Formula, Case, Theory, Remark, Largest I-Si bond length inside the adsorbate [Å], Si-H bond length of the adsorbed species [Å]
SiH2I2 adsorbed at 6.4 CH nm⁻² precoverage on the Si-terminated tetragonal WSi2(112) surface, 1.24 nm² of surface per periodic cell, rev-vdW-DF2, the surface itself rearranges, 2.47, 1.49